[DFT (r2SCAN)] orthorhombic AlIn2BN4 [Amm2] (remark: doubtful: two programs disagree under PBEsol): formation energy = -0.38 eV atom⁻¹
[PET-MAD-S 1.6 (machine-learned potential)] tetragonal AuTi3 [I4/mmm]: formation energy = -0.28 eV atom⁻¹
[DFT (r2SCAN)] tetragonal SnGa4As2Se [I-42m]: formation energy = -0.35 eV atom⁻¹
[r²SCAN+D4] Hg3Zn2Se5 [Imm2]: formation energy = -0.47 eV atom⁻¹